Calculated properties

Calculations on Al replacing Si at the Σ3 (112)[1-10] symmetrical tilt grain boundary in C1 CoSi<sub>2</sub> (most stable site, one solute atom per 1.04 nm²) with r²SCAN yield a nearest Co neighbor distance of the Al solute of 2.34 Å, a nearest Si neighbor distance of the Al solute of 2.49 Å, a Bader charge of the aluminum solute of 2.20 e and a site volume of the Al solute from Voronoi tessellation of 13.7 Å3.